First-principles data

According to DFT-PBE, zinc-blende GeSi has a bulk modulus of 69 GPa.
In experiments on CsPbCl3 (Pm-3m), the bulk modulus is 20.5 GPa (cubic perovskite, 323 K, adiabatic, from single-crystal constants, pulse ultrasonic elastic constants). At the DFT-PBE level, cubic CsPbCl3 (space group Pm-3m) shows a bulk modulus of 22 GPa.